{"formula": "Na3Tl(TeO3)2", "sg": "P-3", "xc": "r2SCAN meta-GGA", "energy spacing of the two uppermost valence bands [eV]": 0.31}
{"formula": "monoclinic NaSe3YZn", "sg": "P21/m", "xc": "r²SCAN+rVV10", "energy spacing of the two uppermost valence bands [eV]": 0.00}
{"formula": "monoclinic C14H14ClN3O2", "sg": "P21", "xc": "r²SCAN+rVV10", "energy spacing of the two uppermost valence bands [eV]": 0.01}
{"formula": "monoclinic Cu2Se4Tl2Zr", "sg": "C2/m", "xc": "r2SCAN meta-GGA", "energy spacing of the two uppermost valence bands [eV]": 0.25}
{"formula": "Cu2ZnGeSe2S2", "sg": "Pmn21", "xc": "r2SCAN meta-GGA", "energy spacing of the two uppermost valence bands [eV]": 0.13}
{"formula": "rhombohedral B9MgN", "sg": "R-3m", "xc": "r2SCAN meta-GGA", "energy spacing of the two uppermost valence bands [eV]": 0.61}
{"formula": "triclinic In11O24Sb3", "sg": "P1", "xc": "r2SCAN meta-GGA", "energy spacing of the two uppermost valence bands [eV]": 0.01}
{"formula": "triclinic C18H17N3O2", "sg": "P-1", "xc": "r²SCAN+rVV10", "energy spacing of the two uppermost valence bands [eV]": 0.07}
{"formula": "cubic Cl6Cs2CuLa", "sg": "Fm-3m", "xc": "r²SCAN+rVV10", "energy spacing of the two uppermost valence bands [eV]": 0.00}
{"formula": "orthorhombic CuLiS2SeZr", "sg": "Cmcm", "xc": "r2SCAN meta-GGA", "energy spacing of the two uppermost valence bands [eV]": 0.22}
{"formula": "monoclinic P14Si8Sr3", "sg": "P21/c", "xc": "r2SCAN meta-GGA", "energy spacing of the two uppermost valence bands [eV]": 0.20}
{"formula": "triclinic C9H6N2O2S", "sg": "P-1", "xc": "r²SCAN+rVV10", "energy spacing of the two uppermost valence bands [eV]": 0.01}
{"formula": "monoclinic N4Rb2ThU", "sg": "P2/m", "xc": "r2SCAN meta-GGA", "energy spacing of the two uppermost valence bands [eV]": 0.39}
{"formula": "monoclinic N9OP", "sg": "P21/c", "xc": "r²SCAN+rVV10", "energy spacing of the two uppermost valence bands [eV]": 0.00}
{"formula": "Nd6N3S4Cl", "sg": "Pnma", "xc": "r2SCAN meta-GGA", "energy spacing of the two uppermost valence bands [eV]": 0.00}
{"formula": "hexagonal AuCs3O", "sg": "P63/mmc", "xc": "r²SCAN+rVV10", "energy spacing of the two uppermost valence bands [eV]": 0.00}